Simulation summary

r²SCAN run on Sc3Mn4Ge4 in Immm, orthorhombic finished: minimum swap energy ΔE_swap over pairs of unlike atoms = 1.98 eV
HSE06 run on inverse spinel nickel gallate in Imma, orthorhombic finished: highest magnetic moment on any atom = 1.70 μB, μ_0M_s = 0.00 T, energy change from FM to the most stable non-FM ordering = -5 meV per magnetic atom